First-principles data

## V2HfTa2C5 (R3m, no. 160), silicon dopant on a carbon site (next to 3 Hf and 3 Ta), 1 in 20
r2SCAN results
substitutional energy: 4.50 eV

## Na2InBiI6 (R3, no. 146), silicon dopant on a bismuth site, 1 in 4
PBEsol results
remark: doubtful
substitutional energy: 1.22 eV

## ZrAuZn2 (F-43m, no. 216), cadmium dopant on a zinc site (next to 4 Au and 4 Zn), 1 in 16
r2SCAN results
substitutional energy: 0.13 eV

## CuBC4N4 (P-43m), Sb substituting for Cu, 1 in 4
LDA results
remark: doubtful: it includes the strain energy of another functional's geometry
substitutional energy: 3.10 eV

## MgZn6S7 (R3m, no. 160), arsenic dopant on a sulfur site (site 7 of 7), 1 in 21
r2SCAN results
substitutional energy: 3.56 eV

## Sc2BiS (R-3m, no. 166), selenium dopant on a sulfur site, 1 in 7
r2SCAN+rVV10 results
substitutional energy: 0.57 eV

## Hf5AlSn2 (C2/c, no. 15), scandium dopant on a hafnium site (15-fold site), 1 in 20
r2SCAN results
substitutional energy: -0.13 eV

## K2PbZrSe4 (P2/m, no. 10), strontium dopant on a potassium site (site 1 of 2), 1 in 8
r2SCAN results
substitutional energy: -0.55 eV

## Ge2Bi2Te5 (P1), As substituting for Te (site 10 of 10), 1 in 20
HSE06 results
remark: doubtful: it includes the strain energy of another functional's geometry
substitutional energy: 0.85 eV

## Ca2La2Ru (P2/m), Ir substituting for Ru, 1 in 6
r2SCAN results
substitutional energy: -1.07 eV

## niobium monosulfide (P3m1, no. 156), gallium dopant on a niobium site, 1 in 18
r2SCAN+rVV10 results
substitutional energy: 2.42 eV

## Cs2PdI2Cl4 (I4/mmm, no. 139), rubidium dopant on a cesium site, 1 in 8
HSE06 results
remark: doubtful: it includes the strain energy of another functional's geometry
substitutional energy: 0.22 eV

## Cr2Rh9Co (P4/mmm, no. 123), manganese dopant on a cobalt site, 1 in 4
MACE-MPA-0 (machine-learned potential) results
substitutional energy: -0.76 eV

## tellurium trioxide (P6322, no. 182), vanadium dopant on a tellurium site, 1 in 12
r2SCAN+D3(BJ)-ATM results
substitutional energy: -2.98 eV

## MnCoO4 (Imma, no. 74), chromium dopant on a manganese site, 1 in 4
r2SCAN+rVV10 results
remark: doubtful: it includes the strain energy of another functional's geometry
substitutional energy: 0.16 eV

## famatinite-type Cu3AsSe4, ruthenium dopant on a copper site (site 2 of 2), 1 in 12
PET-MAD-S 1.6 (machine-learned potential) results
substitutional energy: 0.92 eV